First-principles data

With CCSD(T)//ωB97X-D3(BJ), we obtain for the removal of one oxygen atom from an isolated TaO(OH)3 molecule to leave Ta(OH)3 (remark: not checked against measurements) a BDE at 0 K of 8.04 eV.
Calculations on the removal of OH from gaseous Ti(OH)3 to leave Ti(OH)2 with PBE0-D3(BJ)//ωB97X-D3(BJ) (remark: not checked against measurements) yield a BDE at 0 K of 4.96 eV.
With ωB97M-V//ωB97X-D3(BJ), we obtain for the removal of SiCl3 from gaseous Zr(SiCl3)Cl3 to leave ZrCl3 (remark: not checked against measurements) a BDE at 0 K of 2.45 eV.
Calculations on the gas-phase dissociation RuCl(CO)4 → RuCl(CO)3 + CO with B2GP-PLYP-D3(BJ)//ωB97X-D3(BJ) (remark: not checked against measurements) yield a BDE at 0 K of 1.18 eV.